When ScY₃O₆ (#146) (-0.5% biaxial strain in the (10-10) plane) is calculated with DFT (LDA), the electron band mass is 0.69 m_0.